Calculated properties

4H-CSi, Ca at the C position, 4H polytype, hexagonal (h) C site, charge +2, Ca relaxed off the site by DFT-HSE06 (remark: rough, as its electronic state depends on the k-points) -> d(Ca–Si) for the 2 closest Si neighboring Ca or its starting site 2.36 Å, k<sub>stretch</sub>(Ca–Si) for the 2 nearest Si neighbouring Ca or its starting site 13.0 eV/Å², d(Ca–C) for the 2 closest C neighboring Ca or its starting site 2.49 Å, k<sub>stretch</sub>(Ca–C) for the 2 nearest C neighbouring Ca or its starting site 2.5 eV/Å², calcium–carbon separation for the 3rd to 4th closest C atoms in the combined coordination environment of Ca and its starting site 2.52 Å, k<sub>stretch</sub>(Ca–C) for the 3rd–4th closest C to Ca among those adjacent to it or to its initial site 2.2 eV/Å²